With r²SCAN, we obtain for a Ga atom (bonded to 4 O; 3.82 Å from the defect) at interstitial H (charge +1; as a hydroxyl; nearest metals Ga at 2.4 Å, In at 2.6 Å, Zn at 3.2 Å, Zn at 3.4 Å and Ga at 3.8 Å) in low-density amorphous InGaZnO4 (5.24 g/cm³) (remark: not checked against measurements; a learned potential made the glass; the structure isn't a minimum in HSE06; without the cell's charged background, about 0.2 eV higher per unit of positive charge; with the core hole its sign may differ) a Ga 1s BE shift (initial state only) vs. mean Ga BE of the defect-free film of 0.17 eV and an initial-state Ga 1s core-level shift (CLS) from the same atom's binding energy in the pristine structure of 0.04 eV.